Neutral V_{C} (next to 6 W) in Ti2W2C3 in R3m, no. 160 (28-site supercell, all Δμ = 0 relative to the elemental phases) was studied in DFT (r2SCAN), where its ΔE_f equals -0.79 eV. Neutral V_{O} (site 6 of 6) in LiFeO3 in P1, no. 1 (30-site supercell, all Δμ = 0 relative to the elemental phases) was studied in DFT (r2SCAN) (remark: not the ground state), where its ΔE_f equals 1.60 eV.